Computed values

Ca(H2SO4)(SO4)·H2O (space group No. 2)
functional: r²SCAN+rVV10
magnetic moment: 0.00 μB/atom

Li2Mn3O2Se2 (space group No. 11)
functional: r²SCAN
magnetic moment: 0.00 μB/atom

LuCoNi2B2 (space group Cmmm)
functional: r²SCAN
magnetic moment: 0.00 μB/atom

LiNi4O4F (space group No. 12)
functional: r²SCAN+U
magnetic moment: 0.00 μB/atom

CaAuPb (space group No. 62)
functional: r²SCAN
magnetic moment: 0.00 μB/atom

ordered Zr0.5Ti0.5O2 (space group No. 88)
functional: r²SCAN
magnetic moment: 0.00 μB/atom

SrCaMg2Si2 (space group No. 129)
functional: r²SCAN
magnetic moment: 0.00 μB/atom

FeHfF6 (space group No. 71)
functional: r²SCAN+U
magnetic moment: 0.00 μB/atom

LiPt2Al (space group I4/mmm)
functional: r²SCAN
magnetic moment: 0.00 μB/atom

dipotassium hexafluorostannate (space group No. 136)
functional: GGA-PBE
magnetic moment: 0.00 μB/atom

ZrMn2Fe4Ga6 (space group No. 71)
functional: r²SCAN
magnetic moment: 1.01 μB/atom

lead disulfide (space group No. 140)
functional: r²SCAN+rVV10
magnetic moment: 0.00 μB/atom

Zr2Sb (space group No. 139)
functional: r²SCAN
magnetic moment: 0.00 μB/atom

sodium hexafluorophosphate (space group No. 225)
functional: r²SCAN
magnetic moment: 0.00 μB/atom

Cu2SnBr6 (space group No. 12)
functional: HSEsol
magnetic moment: 0.00 μB/atom

tetragonal Na3SbS4 (space group P-421c)
functional: r²SCAN+rVV10
magnetic moment: 0.00 μB/atom